Calculated properties

Within MACE-MPA-0 (machine-learned potential), Sr4Ti2TaNbO12 (I4/mmm) is found to have a polycrystalline shear modulus in the Voigt-Reuss-Hill approximation of 89.81 GPa, a Hill-averaged Young's modulus of 229.4 GPa and a highest Γ-point phonon frequency of the simulation cell of 764.7 cm-1.